Calculations on magnesium manganese oxide (MgMnO3) (space group Pnma, orthorhombic) with r²SCAN+U yield a one-dimensional rms displacement of Mg atoms at 298 K of 0.080 Å, a one-dimensional rms displacement of Mn atoms at 298 K of 0.050 Å and a one-dimensional rms displacement of O atoms at 298 K of 0.070 Å.
With r²SCAN+rVV10, we obtain for potassium phosphide (K2P3) (space group Fmmm, orthorhombic) a one-dimensional rms displacement of K atoms at 298 K of 0.151 Å and a one-dimensional rms displacement of P atoms at 298 K of 0.141 Å.
With r2SCAN meta-GGA, we obtain for magnesium gallium oxide (MgGa4O7) (space group C2/c, monoclinic) a one-dimensional rms displacement of Mg atoms at 298 K of 0.079 Å, a one-dimensional rms displacement of Ga atoms at 298 K of 0.075 Å and a one-dimensional rms displacement of O atoms at 298 K of 0.090 Å.
Calculations on CaMoSbO6 (space group C2/c, monoclinic) with r²SCAN+U yield a one-dimensional rms displacement of Ca atoms at 298 K of 0.095 Å, a one-dimensional rms displacement of Mo atoms at 298 K of 0.081 Å, a one-dimensional rms displacement of Sb atoms at 298 K of 0.077 Å and a one-dimensional rms displacement of O atoms at 298 K of 0.093 Å.
With r2SCAN meta-GGA, we obtain for Ca2H3Br (space group P-3m1, trigonal) a one-dimensional rms displacement of Ca atoms at 298 K of 0.103 Å, a one-dimensional rms displacement of H atoms at 298 K of 0.172 Å and a one-dimensional rms displacement of Br atoms at 298 K of 0.109 Å.
With r2SCAN meta-GGA, we obtain for Zn2SnSiAs4 (space group I-4, tetragonal) a one-dimensional rms displacement of Zn atoms at 298 K of 0.107 Å, a one-dimensional rms displacement of Sn atoms at 298 K of 0.091 Å, a one-dimensional rms displacement of Si atoms at 298 K of 0.087 Å and a one-dimensional rms displacement of As atoms at 298 K of 0.089 Å.
With r2SCAN meta-GGA, we obtain for AgScHfS4 (space group Imma) a one-dimensional rms displacement of Ag atoms at 298 K of 0.122 Å, a one-dimensional rms displacement of Sc atoms at 298 K of 0.100 Å, a one-dimensional rms displacement of Hf atoms at 298 K of 0.096 Å and a one-dimensional rms displacement of S atoms at 298 K of 0.094 Å.
With r²SCAN+U, we obtain for BaTi3(BO3)4 (space group C2) a one-dimensional rms displacement of Ba atoms at 298 K of 0.086 Å, a one-dimensional rms displacement of Ti atoms at 298 K of 0.068 Å, a one-dimensional rms displacement of B atoms at 298 K of 0.074 Å and a one-dimensional rms displacement of O atoms at 298 K of 0.088 Å.